Computed values

We ran DFT-r2SCAN on S at the coincidence interface of Ru(0001) with N-terminated TiN(111) (most stable site, one solute atom per 1.01 nm², matched at 16:13 surface cells, rotated by 13.9°, TiN strained by 0.3% and 0.3%) (remark: an idealized interface, with no sites tried inside the TiN) and found that its r_min(S–Ru) measured from the solute is 2.24 angstrom, its r_min(S–N) measured from the solute is 2.85 angstrom, its QTAIM charge of the S solute is -0.44 e and its Voronoi volume V_V of solute S is 13.4 Å^3.